Compound & Space group & System & Functional & Result \\
\hline
Zn3SeTe2 & Cm, no. 8 & - & DFT-PBE & energy of formation -0.5 eV/atom \\
intermetallic Ca2ZnSn (010) & Amm2, no. 38 & 6.5 Å film & DFT (LDA) & density of states within about 0.2 eV of the Fermi level 0.513 states/eV per atom \\